Computed values

compound	system	functional	remark	result
gas-phase dissociative electron attachment e⁻ + Al(iBu) → Al + iBu⁻	-	ωB97M-V//ωB97X-D3(BJ)	not checked against measurements	thermochemical threshold energy at 0 K 2.80 eV
aqueous cleavage of the Si-O bond of Si(OH)-O at a corner of the prism Si6O9, on the edge between its two triangles, whose other corners bear H (a cluster model of SiO2) by acid hydrolysis with H3O⁺	explicit solvation by 3 further H2O, 1 mol dm⁻³ etchant, by an associative mechanism	ωB97M-V/C-PCM//B3LYP-D4	this method missed its lab check; probably too high, as the hydronium must stay beside the bond	Gibbs energy of the reactant complex relative to the separated reactants (25 °C) 38.5 kJ/mol; Gibbs energy of the first transition state relative to the separated reactants (Si-O forms, 25 °C) 90.1 kJ/mol; Gibbs energy of the first intermediate relative to the separated reactants (adduct, 25 °C) 89.2 kJ/mol; Gibbs energy of the second transition state relative to the separated reactants (H transfer, 25 °C) 98.9 kJ/mol; Gibbs energy of the second intermediate relative to the separated reactants (adduct, 25 °C) 95.8 kJ/mol; Gibbs energy of the product complex relative to the separated reactants (25 °C) 54.1 kJ/mol
the gas-phase dissociative electron attachment e⁻ + MoBr2(CO)2 → MoBr2(CO)⁻ + CO	-	PBE0-D3(BJ)//ωB97X-D3(BJ)	not checked against measurements	thermochemical threshold energy at 0 K -0.60 eV
the product complex of the gas-phase ligand exchange Cu(acac)2 + AlCl3 → Cu(acac)Cl + Al(acac)Cl2	doublet; acac: acetylacetonate	ωB97X-D3(BJ)	-	entropy at 298 K and 1 bar relative to the separated reactants -172.8 J/(mol K); Cu-Cl distance (additional bond between the two reactants) 2.30 Å; Cu-Cl Mayer bond order (additional bond between the two reactants) 0.55; O-Al distance (additional bond between the two reactants) 1.96 Å; O-Al Mayer bond order (additional bond between the two reactants) 0.48; total Hirshfeld charge on the first reactant's atoms 0.43 e